ordered Sr0.5Ca0.5ZnTeO5 in No. 5
functional: hybrid DFT (HSE06)
calculated density: 5.227 g cm⁻³
mean NN distance: 1.980 Å
a-axis lattice constant: 6.819 Å
b-axis length: 9.303 Å
unit cell dimension c: 7.447 Å
angle between the a and c axes of the conventional cell: 115.0 °

Cs5F2H3 in No. 12
functional: DFT (r2SCAN)
calculated density: 3.930 g cm⁻³
mean NN distance: 3.060 Å
a-axis lattice constant: 14.52 Å
b-axis length: 4.380 Å
unit cell dimension c: 10.78 Å
angle between the a and c axes of the conventional cell: 119.6 °

Al5Cu in No. 164
functional: DFT (r2SCAN)
calculated density: 3.635 g cm⁻³
mean NN distance: 2.693 Å
a-axis lattice constant: 2.809 Å
unit cell dimension c: 13.26 Å
average Cu-site bond length (6 nearest neighbors): 2.576 Å

CHfInTi2 in No. 123
functional: DFT (r2SCAN)
calculated density: 8.214 g cm⁻³
mean NN distance: 2.327 Å
a-axis lattice constant: 4.258 Å
unit cell dimension c: 4.471 Å
average Hf-site bond length (2 nearest neighbors): 2.236 Å

ordered Na0.5K0.5Se0.5S0.5 in No. 156
functional: hybrid DFT (HSE06)
calculated density: 2.453 g cm⁻³
mean NN distance: 2.712 Å
a-axis lattice constant: 4.973 Å
unit cell dimension c: 5.474 Å
average Na-site bond length (6 nearest neighbors): 3.284 Å

ordered In0.75Ga0.25TeI in No. 1
functional: rVV10
calculated density: 5.144 g cm⁻³
mean NN distance: 2.737 Å
a-axis lattice constant: 8.106 Å
b-axis length: 8.420 Å
unit cell dimension c: 8.668 Å
average bond length from In to its 4 closest atoms: 2.863 Å

L12 Pt3Sn in No. 221, +2% biaxial strain in the (001) plane
functional: DFT (r2SCAN)
calculated density: 17.67 g cm⁻³
mean NN distance: 2.840 Å
shortest Pt–neighbor distance in the first coordination shell: 2.840 Å
first-shell Pt bond distance (max.): 2.903 Å
strain component in the direction normal to (001): -2.505 %

LaPdGaSn in R3m
functional: DFT (r2SCAN)
calculated density: 7.667 g cm⁻³
mean NN distance: 2.785 Å
a-axis lattice constant: 4.413 Å
unit cell dimension c: 16.71 Å
average Sn-site bond length (6 nearest neighbors): 2.859 Å

CoLu6Ni4Rh in No. 139
functional: DFT (r2SCAN)
calculated density: 11.25 g cm⁻³
mean NN distance: 2.837 Å
a-axis lattice constant: 4.659 Å
unit cell dimension c: 19.67 Å
average bond length from Rh to its 8 closest atoms: 2.859 Å
average bond length from Co to its 8 closest atoms: 2.859 Å

ordered Mg0.4Zn0.6Se0.6Te0.2S0.2 in No. 8
functional: DFT (r2SCAN)
calculated density: 4.340 g cm⁻³
mean NN distance: 2.457 Å
a-axis lattice constant: 13.74 Å
b-axis length: 4.096 Å
unit cell dimension c: 10.11 Å
angle between the a and c axes of the conventional cell: 120.4 °

Br4LiNaSr in No. 8
functional: DFT (r2SCAN)
calculated density: 3.296 g cm⁻³
mean NN distance: 2.715 Å
a-axis lattice constant: 15.18 Å
b-axis length: 4.496 Å
unit cell dimension c: 6.880 Å
angle between the a and c axes of the conventional cell: 110.3 °

ordered Ga0.5Al0.5P0.25Sb0.75 in No. 156
functional: DFT (r2SCAN)
calculated density: 4.577 g cm⁻³
mean NN distance: 2.546 Å
a-axis lattice constant: 4.216 Å
unit cell dimension c: 13.90 Å
average Sb-site bond length (4 nearest neighbors): 2.627 Å

Ba2Rh4Ge2AsP in Amm2
functional: DFT (r2SCAN)
calculated density: 7.321 g cm⁻³
mean NN distance: 2.566 Å
a-axis lattice constant: 5.738 Å
b-axis length: 5.736 Å
unit cell dimension c: 12.92 Å
average bond length from P to its 4 closest atoms: 2.309 Å

Sn5SSe3Te in R3m
functional: DFT (PBEsol)
calculated density: 6.175 g cm⁻³
mean NN distance: 2.960 Å
a-axis lattice constant: 4.228 Å
unit cell dimension c: 51.58 Å
average Sn-site bond length (6 nearest neighbors): 2.988 Å

Ba2HfO6Pd in No. 225
functional: DFT (r2SCAN)
calculated density: 8.020 g cm⁻³
mean NN distance: 2.196 Å
a-axis lattice constant: 8.158 Å
average Hf-site bond length (6 nearest neighbors): 2.060 Å

AgBiO3 in No. 12
functional: DFT (r2SCAN)
calculated density: 7.921 g cm⁻³
mean NN distance: 2.162 Å
a-axis lattice constant: 5.718 Å
b-axis length: 9.785 Å
unit cell dimension c: 6.095 Å
angle between the a and c axes of the conventional cell: 116.2 °
observed: AgBiO3 (ilmenite-type, R-3): density 8.18 g/cm³ (296 K, from unit cell, neutron powder diffraction)

ordered In0.2Al0.8P0.2Sb0.8 in No. 160
functional: DFT (r2SCAN)
calculated density: 4.297 g cm⁻³
mean NN distance: 2.600 Å
a-axis lattice constant: 4.320 Å
unit cell dimension c: 53.12 Å
average In-site bond length (4 nearest neighbors): 2.762 Å

ordered Si0.5Ge0.5O2 in No. 20
functional: DFT (PBEsol)
calculated density: 3.113 g cm⁻³
mean NN distance: 1.649 Å
a-axis lattice constant: 7.076 Å
b-axis length: 7.081 Å
unit cell dimension c: 7.014 Å
average bond length from Si to its 4 closest atoms: 1.631 Å

BrHHfTe in No. 160
functional: r2SCAN+D3(BJ)
calculated density: 7.732 g cm⁻³
mean NN distance: 2.468 Å
a-axis lattice constant: 3.648 Å
unit cell dimension c: 21.64 Å
average Hf-site bond length (3 nearest neighbors): 2.106 Å

VSe2 in Pnma
functional: DFT (PBEsol)
calculated density: 6.709 g cm⁻³
mean NN distance: 2.533 Å
a-axis lattice constant: 6.889 Å
b-axis length: 3.446 Å
unit cell dimension c: 8.711 Å
average V-site bond length (9 nearest neighbors): 2.762 Å

MgCdSn2P4 in I-4
functional: DFT (r2SCAN)
calculated density: 4.093 g cm⁻³
mean NN distance: 2.531 Å
a-axis lattice constant: 5.918 Å
unit cell dimension c: 11.54 Å
average Sn-site bond length (4 nearest neighbors): 2.522 Å

LaRuRh in Imma
functional: DFT (r2SCAN)
calculated density: 10.06 g cm⁻³
mean NN distance: 2.750 Å
a-axis lattice constant: 4.933 Å
b-axis length: 5.566 Å
unit cell dimension c: 8.249 Å
average Ru-site bond length (6 nearest neighbors): 2.673 Å

Ag2F5In in No. 71
functional: DFT (r2SCAN)
calculated density: 5.949 g cm⁻³
mean NN distance: 2.168 Å
a-axis lattice constant: 4.132 Å
b-axis length: 5.647 Å
unit cell dimension c: 10.18 Å
average In-site bond length (6 nearest neighbors): 2.064 Å

Hg2MgMn2Te5 in No. 44
functional: hybrid DFT (HSE06)
remark: not the ground state
calculated density: 5.739 g cm⁻³
mean NN distance: 2.789 Å
a-axis lattice constant: 4.599 Å
b-axis length: 4.600 Å
unit cell dimension c: 32.10 Å
average Mn-site bond length (4 nearest neighbors): 2.771 Å

La4Ge2Br3Cl in Cm
functional: r2SCAN+D3(BJ)
calculated density: 4.962 g cm⁻³
mean NN distance: 3.035 Å
a-axis lattice constant: 20.82 Å
b-axis length: 4.414 Å
unit cell dimension c: 7.639 Å
angle between the a and c axes of the conventional cell: 111.5 °

AgAuIn3Sn in No. 25
functional: DFT (r2SCAN)
calculated density: 8.727 g cm⁻³
mean NN distance: 2.868 Å
average bond length from In to its 4 closest atoms: 2.872 Å
average bond length from Sn to its 4 closest atoms: 2.879 Å

ordered TiAsTe0.5Se0.5 in No. 44
functional: DFT (r2SCAN)
calculated density: 6.519 g cm⁻³
mean NN distance: 2.649 Å
average bond length from Te to its 4 closest atoms: 2.789 Å
average bond length from Se to its 4 closest atoms: 2.768 Å

ordered Mg0.75Cd0.25 in No. 225
functional: DFT (PBEsol)
calculated density: 3.615 g cm⁻³
mean NN distance: 3.024 Å
a-axis lattice constant: 6.983 Å
average Cd-site bond length (8 nearest neighbors): 3.024 Å

Sc4Se7Sn in No. 164
functional: r2SCAN+rVV10
calculated density: 4.772 g cm⁻³
mean NN distance: 2.700 Å
a-axis lattice constant: 3.910 Å
unit cell dimension c: 22.38 Å
average distance from the Se site to its first coordination shell: 2.779 Å

CaCsF4Rb in No. 107
functional: DFT (r2SCAN)
calculated density: 3.865 g cm⁻³
mean NN distance: 2.411 Å
a-axis lattice constant: 4.455 Å
unit cell dimension c: 14.48 Å
average distance from the F site to its first coordination shell: 2.235 Å

Te3TlV in No. 20
functional: DFT (PBEsol)
calculated density: 7.611 g cm⁻³
mean NN distance: 2.736 Å
a-axis lattice constant: 7.322 Å
b-axis length: 12.89 Å
unit cell dimension c: 5.902 Å
average Tl-site bond length (12 nearest neighbors): 3.660 Å

BaMo2O4 in No. 74
functional: DFT (r2SCAN)
calculated density: 6.473 g cm⁻³
mean NN distance: 2.185 Å
a-axis lattice constant: 7.070 Å
b-axis length: 7.070 Å
unit cell dimension c: 8.072 Å
average Ba-site bond length (4 nearest neighbors): 2.481 Å